Computed values

We ran scalar-relativistic r2SCAN on a neutral Ge atom interacting with a neutral Os atom in vacuum (lowest potential curve found, separated-atom asymptote set to zero) (remark: not checked against measurements) and found that its interatomic potential at 0.35 Å is 8385.9 eV, its interatomic potential at 0.4 Å is 5707.0 eV, its interatomic potential at 0.45 Å is 4017.8 eV, its interatomic potential at 0.5 Å is 2885.4 eV, its interatomic potential at 0.6 Å is 1508.9 eV and its interatomic potential at 0.7 Å is 827.6 eV.
We ran r2SCAN with half a core hole on an O atom (neighbours Ga at 1.86 Å (which has 4 O), Zn at 1.99 Å (4 O), In at 2.14 Å (6 O); 2.71 Å from the defect) at an O vacancy (charge 0; the missing O was bonded to 3 In and 1 Zn; nearest metals In at 1.5 Å, In at 2.0 Å, In at 2.4 Å, Zn at 2.5 Å and Zn at 3.1 Å) in InGaZnO4 (amorphous) (broadened by 1 eV, energy scale aligned to the experimental peak of ZnO) (remark: such values missed their lab check; a learned potential made the glass) and found that its rising-edge energy at 0.25 Mb in the O K-edge absorption spectrum is 531.33 eV, its intensity-weighted mean energy of the O K-edge absorption (528–548 eV) is 538.67 eV, its O K-edge XAS peak position (1st of 3 peaks) is 534.4 eV, its O K-edge NEXAFS peak energy (2nd peak out of 3) is 538.1 eV and its O K-edge XANES peak position (peak 3 of 3) is 547.3 eV.
When wurtzite AlN with Sc on 16.7% of the cation sites ((0001) film at 0% biaxial strain, one quasi-random Al40Sc8N48 cell) is calculated with r2SCAN+rVV10, the Q_Bader(Al), mean is 2.50 e, the Q_Bader(Sc), mean is 1.89 e and the Q_Bader(N), mean is -2.40 e.
When the formation of the CFCl2⁺/I⁻ ion pair in electron collisions with free CFCl2I molecules is calculated with B2GP-PLYP-D3(BJ)//ωB97X-D3(BJ) (remark: not checked against measurements), the thermochemical onset at 0 K is 7.08 eV.
We ran one-shot HSE06 on r2SCAN+rVV10 orbitals and geometries on a free-standing (110) film of 5 cation layers cut from monoclinic (P21/c) Hf0.5Zr0.5O2 (Hf and Zr in alternate planes, bare) (remark: not checked against measurements; the k-mesh can miss a band edge) and found that its electron affinity Eea of the termination with the higher vacuum energy, using the bulk conduction band edge is 1.48 eV and its EA (bulk band edge, lower-vacuum-level surface) is 1.39 eV.
When N occupying the oxygen site in amorphous 1:1:4 In-Ga-Zn oxide (site: O, original neighbors: Zn 1.87 Å, Zn 1.92 Å, Zn 1.93 Å, In 2.24 Å, Fermi level: CBM, reference states: ½N2 and ½O2) is calculated with HISS (remark: a learned potential made the glass; not checked against measurements, and a related check on crystals missed; one site in one model), the formation energy in charge state +1 is 6.10 eV and the formation energy in charge state -1 is 4.07 eV.
When C2H2 adsorbed on Rh(111) is calculated with optB88-vdW//rev-vdW-DF2 (remark: the same calculation in rev-vdW-DF2 missed its lab check on binding energies), the harmonic Gibbs free energy of adsorption at 10 Pa and 200 °C is -1.48 eV, the harmonic Gibbs free energy of adsorption at 10 Pa and 300 °C is -1.22 eV and the harmonic Gibbs free energy of adsorption at 10 Pa and 400 °C is -0.97 eV.
We ran HSE06 on r2SCAN geometries on an O atom (bonded to 1 In and 2 Ga at 1.86 to 2.13 Å) in amorphous In-Ga-O with In:Ga = 1:1 (defect-free, melt-quenched sample 3) (remark: such values missed their lab check; a learned potential made the glass) and found that its ¹⁷O quadrupole coupling C_Q (eQV_zz/h) is 5.48 MHz.
When the C recoil in cubic SiC [No. 216] (PKA bonded to 4 Si, 184-atom supercell, T = 0 K, recoil about 3° off [-1-1-1] and 3° from the direction to a bonded neighbor, impact parameter 0.1 Å with the Si atom 1.9 Å ahead, single trajectory at a PKA energy of 46.9 eV) is calculated with r2SCAN molecular dynamics, the kinetic energy of the primary knock-on atom at 269.8 fs is 0.26 eV.
When gaseous Fe(C6H6)(chd) (chd: 1,3-cyclohexadiene) is calculated with PBE0-D3(BJ), the shortest Fe-C bond length (center to ligand) is 1.986 angstrom, the max. Fe-C bond length (central atom to ligand) is 2.078 angstrom, the central Fe atomic charge from intrinsic atomic orbitals is 0.73 e and the q_Bader(Fe), central atom is 0.74 e.
We ran RPBE at r2SCAN's lattice on interstitial Si in alpha-quartz SiO2 [P3221] (charge +2, C1 symmetry, local vibrational mode: the 2nd highest of 3 found about its light atoms, mostly of atoms other than the defect's Si, in a phonon gap) (remark: its lab check passed, but had no case like this; further local modes may be missing) and found that its harmonic wavenumber is 955 cm^-1.
We ran B3LYP-D4/C-PCM with no outer waters on [Ga(CH3S)(H2O)5]²⁺ in aqueous solution (octahedral, singlet, ligand bound by 1 thiol S; ligand, in any protonation state: methanethiolate) and found that its highest harmonic vibrational frequency is 3798 cm^-1.
When the reaction HfCl4 → HfCl3* + Cl* at a full inhibitor layer of butanethiol (bound by BuSH + OH* → C4H9S* + H2O; 5.7 per nm²) on wurtzite CoO(0001) with 5.7 bridging OH per nm² (a model of cobalt's native oxide) (1.40 nm² cell) is calculated with HSE06-D3(BJ)//r2SCAN+rVV10 (remark: not checked against measurements; a structure isn't fully relaxed; from a constrained structure, not a true saddle), the transition-state level, with the zero of energy at the separated reactants is 2.68 eV, the surface reaction barrier starting from the adsorbed state is 3.05 eV and the ΔETS = ETS(with inhibitor) − ETS(without inhibitor), best site on each surface is 5.65 eV.
We ran ωB97M-V//ωB97X-D3(BJ) on the loss of OH from IrF2(OH) to give IrF2 in the gas phase (remark: not checked against measurements) and found that its BDE at 0 K is 2.44 eV.
When missing O atom with 2 H atoms added, near the boundary of monoclinic HfO2(001) on amorphous SiO2 (interface 1, 1.5 Å deep in the monoclinic HfO2) is calculated with HSE06 hybrid DFT (remark: one site in one model; a metastable level; this method missed its lab check), the Et − EV (+2/+1, m-HfO2) is 4.68 eV and the Et − EV (+1/0, m-HfO2) is 2.84 eV.
When the reaction Ga(CH3)* + F* + Al(CH3)3(g) → Ga(CH3)2* + AlF(CH3)2(g) at a top Ga atom (originally bonded to 6 F) on GaF3(01-12) at its sixfold site (2.01 nm² cell) is calculated with HSE06-D3(BJ)//r2SCAN+rVV10 (remark: not checked against measurements; a state may be metastable), the ΔE_rxn for the ligand-uptake step is -0.40 eV.
When an In atom (bonded to 5 O; 3.77 Å from the defect) at an O vacancy (charge +2; the missing O was bonded to 1 Ga and 2 Zn; nearest metals Zn at 1.9 Å, Zn at 2.1 Å, Ga at 2.6 Å, Ga at 3.1 Å and Zn at 3.2 Å) in amorphous In-Ga-Zn oxide (In:Ga:Zn = 1:1:2) is calculated with LAK on r2SCAN geometries (remark: such values missed their lab check, which had only other elements; a learned potential made the glass), the ¹¹⁵In quadrupolar coupling constant C_Q is -216 MHz.
We ran r2SCAN meta-GGA on w-AlN:(Mg,O) with Mg substituting 2.08% of cations and O substituting 2.08% of anions (no applied stress, one SQS realization with cell contents Al47MgN47O, uniformly poled (one domain)) (remark: the same calculation in r2SCAN+rVV10 missed its lab check) and found that its d33 is 5.1 pm/V, its d31 is -2.1 pm/V, its d15 is -2.5 pm/V and its effective thin-film piezoelectric constant d33,f, clamped in plane, along c is 3.97 pm/V.
When the ligand transfer F* + HBr → Br* + HF, which hands Br to the added Al atom (originally bonded to 5 F) on alpha-AlF3 (01-12) slab with one surplus AlF3 formula unit on the surface (simulation cell with a 1.92 nm² cross-section parallel to the surface) is calculated with rev-vdW-DF2//r2SCAN+rVV10 (remark: not checked against measurements), the E_ads of the reactant prior to reaction (more negative = stronger binding) is -0.83 eV, the reaction energy from the separated reactants to the separated products is 0.36 eV, the E(adsorbed products) − E(separated reactants) is 0.16 eV and the E_des(product) is 0.20 eV.
When the gas-phase ion-pair formation e⁻ + HMe-amd → CH3NHCNCH3⁺ + CH3⁻ + e⁻ (parent molecule: N,N'-dimethylacetamidine) is calculated with r2SCAN-D4//ωB97X-D3(BJ) (remark: not checked against measurements), the thermochemical onset at 0 K is 9.43 eV.
We ran LAK with a full core hole on r2SCAN geometries on an O atom (neighbours Ga at 1.88 Å (which has 5 O), Zn at 1.95 Å (5 O), In at 2.06 Å (5 O)) in amorphous 2:1:1 indium-gallium-zinc oxide (pristine, quenched model 2, 1 eV broadening, energies calibrated against the measured ZnO peak) (remark: such values missed their lab check; a learned potential made the glass) and found that its rising-edge energy at 0.25 Mb in the O K-edge absorption spectrum is 531.15 eV, its intensity-weighted mean energy of the O K-edge absorption (528–548 eV) is 538.67 eV, its O K-edge XAS peak position (1st of 3 peaks) is 533.9 eV, its O K-edge NEXAFS peak energy (2nd peak out of 3) is 537.5 eV and its O K-edge XANES peak position (peak 3 of 3) is 541.6 eV.
When the N2 interstitial in amorphous In2O3 (at a void-edge site hosting molecular N2 at q = 0, neither N coordinated to a metal, EF = EC, N2 gas reference) is calculated with DD-PBE0 (remark: a learned potential made the glass; not checked against measurements; without dispersion; one site in one model), the formation energy in charge state 0 is 1.64 eV.
We ran HSE06 hybrid DFT on Rh-for-W substitution in a freestanding 2H-phase WSe2 monolayer (remark: a hybrid suits the metal reservoir poorly; a lower bound, as the guest's own compounds aren't counted; not checked against measurements) and found that its formation energy of the neutral defect, W-rich, relative to face-centred cubic Rh is 2.69 eV and its formation energy of the neutral defect, Se-rich, relative to face-centred cubic Rh is 0.74 eV.
When Ru(EtCp)2 adsorbed on bare W(110) (non-dissociative adsorption, θ = 0.88 nm⁻²) is calculated with rev-vdW-DF2 (remark: the same calculation in r2SCAN+rVV10 missed its lab check; partly dissociated, with a bond stretched by over 18%), the Ead (negative values indicate attraction to the surface) is -3.25 eV.
We ran rev-vdW-DF2 on the reaction CH3CH2CH* → CH3CH2C* + H* on Si/Ti-terminated C54-TiSi2(131) (axes a < b < c) and found that its length of the breaking C-H bond in the transition state is 1.65 angstrom, its magnitude of the imaginary vibrational wavenumber at the saddle point, slab kept rigid is 1076 cm^-1, its Bader charge on the adsorbate in the transition state (net) is -1.44 e and its zero-point energy correction to the forward activation energy is -0.14 eV.
When the reaction N-H* + Mo(MeCp)(CO)2(NO) → N-Mo(CO)2(NO)* + MeCpH (Mo(MeCp)(CO)2(NO) = dicarbonyl(methylcyclopentadienyl)(nitrosyl)molybdenum) on AlN(0001), with NH2 on three in four of the top Al atoms and NH3 on the rest (1.00 nm² cell) is calculated with HSE06-D3(BJ)//r2SCAN+rVV10 (remark: r2SCAN+rVV10 missed its lab check on barriers; a higher saddle may lie on the way; the polar slab has an unscreened field), the surface reaction barrier starting from the adsorbed state is 2.97 eV and the transition-state level, with the zero of energy at the separated reactants is 2.24 eV.
When CH3N(CH3)CH2CHN(CH3)CH3(ads) on NiSi2(111) with Si termination is calculated with optB88-vdW//rev-vdW-DF2 (remark: the same calculation in rev-vdW-DF2 missed its lab check), the energy of formation from CH4(g), NH3(g) and H2(g) is 4.61 eV.
When Pt2Al3 [P-3m1] is calculated with r2SCAN + Boltzmann transport (remark: this method missed its lab check), the electrical resistivity due to phonon scattering at 295 K, current along a is 5.03 μΩ cm, the electron-phonon resistivity at 295 K along [001] is 9.16 μΩ cm and the ρph,avg at 295 K (average over directions) is 5.92 μΩ cm.
When ZrO2 (polar orthorhombic Pca2₁) doped with Yb on 6.25% of the cation sublattice and charge-balanced by vacancies on 1.56% of O sites (at zero stress, one Zr30Yb2O63 SQS realization, spatially uniform switching, roles of polar and spacer layers exchanged) is calculated with DFT-LDA (remark: not checked against measurements), the polarization reversal barrier is 30.1 meV per formula unit, the end-point energy difference of the switching path (final minus initial) at fixed dopant arrangement is 15.7 meV per formula unit and the Ps along c (ΔP/2) is 50.6 μC/cm2.
We ran HSE06 on r2SCAN geometries on an O atom (bonded to 2 Ga and 1 Zn; 3.32 Å from the defect) at an O vacancy (charge 0; the missing O was bonded to 3 Ga; nearest metals Ga at 1.5 Å, Ga at 1.7 Å, Ga at 2.3 Å, Ga at 3.1 Å and Zn at 3.1 Å) in amorphous In-Ga-Zn oxide (In:Ga:Zn = 1:4:1) (remark: such values missed their lab check; a learned potential made the glass) and found that its ¹⁷O quadrupole coupling C_Q (eQV_zz/h) is 5.65 MHz.
We ran harmonic transition-state theory on rev-vdW-DF2 on H2_ad → 2 H_ad on Ir(111) with a preadsorbed Zn layer of 15.5 atoms nm⁻² (1.03 nm² of surface per periodic cell) (remark: this method missed its lab check on clean surfaces' barriers; only an estimate, as no saddle converged) and found that its log10(kf/s⁻¹) at 200 °C is -4.3, its log10(kf/s⁻¹) at 300 °C is -1.9, its log10(kf/s⁻¹) at 400 °C is -0.1, its log10 of the reverse rate constant in s⁻¹ at 300 °C, per site at unit coverages is 7.9 and its log10 of the reaction probability per gas-surface collision at 300 °C is -13.1.
When the gas-phase reaction Hf(NMe2)3(OEt) → HfH(NMe2)3 + MeCHO is calculated with CCSD(T)//PBE0-D3(BJ) (remark: not checked against measurements), the reaction enthalpy at 298 K is 236.2 kJ mol⁻¹.